First-principles data

At the HSE06-D3(BJ)//r2SCAN+rVV10 level, the reaction O-H* + O-Cu(acac)* → (O)2Cu* + Hacac (later ligand exchange; following O-H* + Cu(acac)2 → O-Cu(acac)* + Hacac; the grafted Cu is bonded to one O and one OH of the surface) on amorphous SiO2 with 4.1 OH/nm² (in-plane supercell area 1.45 nm²) (remark: r2SCAN+rVV10 missed its lab check on barriers; may be largely strain; one patch of a glass that a learned potential made) shows a ΔE‡ of 0.82 eV, an activation energy of the reverse reaction starting from the adsorbed products of 0.04 eV and a ΔE‡_overall, largest rise from any state to a subsequent one, desorption step included of 1.84 eV.